Compound  Symmetry  System  Method  Remark  Result
3C-SiC:Al (F-43m, [Al] = 3.0×10²¹ cm⁻³, 6.25% of Si sites)  -  periodic array of neutral dopants, at the undoped r2SCAN lattice, no spin-orbit coupling  LAK on r²SCAN geometries  not checked against measurements  number of free holes per dopant 1
N_Se substitution with a neighbouring V_Se on the far side of free-standing 1L 2H-MoSe2  -  -  r²SCAN+rVV10  such values missed their lab check  transition level above valence band (+1/0) 0.42 eV; transition level below conduction band (+1/0) 1.15 eV; transition level relative to the vacuum level (+1/0) -5.16 eV; transition level above valence band (0/-1) 1.23 eV; transition level below conduction band (0/-1) 0.34 eV; transition level relative to the vacuum level (0/-1) -4.35 eV
pair of neutral La and Au atoms in vacuum  -  lowest electronic state found, relative to the separate atoms  scalar-relativistic Hartree-Fock  not checked against measurements  interaction energy (0.9 Å apart) 567.4 eV; interaction energy (1 Å apart) 354.0 eV; interaction energy (1.1 Å apart) 222.4 eV; interaction energy (1.2 Å apart) 141.5 eV; interaction energy (1.3 Å apart) 91.18 eV; interaction energy (1.4 Å apart) 59.38 eV
clean TiN(100)  -  reaction Ru(tmm)(CO)3 → Ru(tmm)(CO)2* + CO* (Ru(tmm)(CO)3 = tricarbonyl(trimethylenemethane)ruthenium) at a full inhibitor layer of benzenethiol (bound by PhSH → C6H5S* + ½ H2; 2.8 per nm²), 1.78 nm² cell  r²SCAN+rVV10  not checked against measurements; other bonds change too  reaction energy (from the separated reactants to the adsorbed products) 0.14 eV
I-adsorbed Ag(111) (θ = 3.5 I/nm², initially adsorbate-free surface)  -  reaction HI(g) → I(surface) + 1/2 H2(g), 0.86 nm² cell  RPBE//r²SCAN+rVV10  r2SCAN+rVV10 missed its lab check  mean reaction energy (from zero up to this coverage) -0.98 eV
trifluoroacetylacetone (enol) adsorbed on Si(100)-(2×1), with one Cl on each dimer atom  -  coverage 0.85 per nm², intact  ωB97M-V//r²SCAN+rVV10  not checked against measurements  adsorption energy (negative if bound) -0.43 eV
amorphous InGaZnO_x (In/Ga/Zn molar ratio 4/2/3)  -  O atom (bonded to 1 In, 2 Ga and 1 Zn; 3.28 Å from the defect) at interstitial H (charge -1; as a hydroxyl; nearest metals Zn at 2.4 Å, Ga at 2.5 Å, Zn at 3.0 Å, In at 3.2 Å and Ga at 3.3 Å)  r2SCAN meta-GGA  not checked against measurements; a learned potential made the glass; it may ionize in a larger cell; metals trap two of the electrons, and in HSE06 such forms are almost never as stable as charge +1; includes a lasting rearrangement of the glass; without the cell's charged background, about 0.2 eV higher per unit of positive charge; with the core hole its sign may differ  initial-state O 1s binding-energy shift (relative to its element's mean in the defect-free film) 0.37 eV; initial-state O 1s binding-energy shift (relative to the same atom without the defect) -0.04 eV
NH3 on bare La2O3(0001) in its hexagonal polymorph  -  coverage 0.83 per nm², intact  RPA+rSE@PBEsol//r²SCAN+rVV10  not checked against measurements  adsorption energy (negative if bound) -0.66 eV
monoclinic hafnia  P2_1/c, #14  Mn at an interstitial site, in the lowest form on its migration path  HSE06 hybrid DFT  a rival form or path lies close; the supercell may bias an open shell's anisotropy; not checked against measurements  lowest principal value of the elastic dipole (positive if it expands the crystal) (charge +3, Fermi level at the valence band top) 1.7 eV; middle principal value of the elastic dipole (positive if it expands the crystal) (charge +3, Fermi level at the valence band top) 14.1 eV; highest principal value of the elastic dipole (positive if it expands the crystal) (charge +3, Fermi level at the valence band top) 20.6 eV
HF/porous graphene (one molecule, free-standing sheet, one C6 ring removed, 6 rim atoms with one H each)  -  -  RPBE-D3(0) on r²SCAN+rVV10 geometries  r2SCAN+rVV10 missed its lab check on the few such cases measured  adsorption energy (in its physisorption well, negative if bound) -0.232 eV
aqueous-phase [SiF(OH)3]  -  tetrahedral, singlet  B3LYP-D4/C-PCM with 12 explicit outer waters  -  mean bond length from Si to F 1.612 Å; mean bond length from Si to hydroxide 1.622 Å; number of hydrogen bonds donated to the outer waters 3; number of hydrogen bonds accepted from the outer waters 3
an O vacancy with added H near the interface of amorphous SiO2 on amorphous InGaZnO4 (model 2)  -  3.2 Å into the amorphous InGaZnO4 from interface 1  r2SCAN meta-GGA  one site in one model; a nearby site is lower; a lower state of another sort isn't counted; a lower structure may be missing; the passivant doesn't stay bonded at the defect; includes a wider rearrangement of the stack; an unsure charge correction; not checked against measurements  binding energy (positive if bound) relative to a free H atom (Fermi level at the VBM of amorphous InGaZnO4) 6.09 eV; binding energy (positive if bound) relative to a free H atom (Fermi level at mid-gap of amorphous InGaZnO4) 5.33 eV
one excess Ca atom in hydrogenated a-SiCN at 39 at.% H  -  mean over cells' lowest sites  r2SCAN meta-GGA  not checked against measurements; the glass is a bond-switching model  transition level above valence band (+2/0) 1.55 eV
gas-phase dissociative electron attachment e⁻ + Ta(NtBu)(NEtMe) → Ta(NtBu) + NEtMe⁻  -  -  r²SCAN-D4//ωB97X-D3(BJ)  not checked against measurements  thermochemical threshold energy at 0 K 3.24 eV
amorphous In-Ga-Zn oxide (In:Ga:Zn = 1:3:2)  -  O atom (bonded to 2 In and 1 Ga; 2.91 Å from the defect) at interstitial H (charge +1; as a hydroxyl; nearest metals Ga at 2.4 Å, In at 2.7 Å, In at 2.7 Å, Ga at 3.0 Å and Zn at 3.3 Å)  LAK on r²SCAN geometries  such values missed their lab check; a learned potential made the glass  quadrupole coupling C_Q of ¹⁷O 4.55 MHz
CuAu-I ordered InGaAs2  P-4m2  interstitial H, an ordered alloy, in its lowest form at each charge  DD-r²SCAN  not checked against measurements  lowest principal value of the elastic dipole (positive if it expands the crystal) (charge +1, Fermi level at the valence band top) 3.2 eV; middle principal value of the elastic dipole (positive if it expands the crystal) (charge +1, Fermi level at the valence band top) 5.1 eV; highest principal value of the elastic dipole (positive if it expands the crystal) (charge +1, Fermi level at the valence band top) 9.5 eV